Computed values

## rutile stannic oxide, Y substituting for Sn (Y_Sn), charge +1, spin 1, about C2v symmetry, nucleus: Sn with 6 O at 2.00 to 2.16 Å, 2.16 Å from the atom with the most spin, mean of 2 alike
PBEsol on HSE06 geometries results
remark: not a gapped ground state in this method; the isotropic part lacks core polarization
isotropic ¹¹⁹Sn hyperfine coupling constant A_iso: 79.1 MHz
¹¹⁹Sn dipolar hyperfine coupling T (A∥ = a_iso + 2T): 1.59 MHz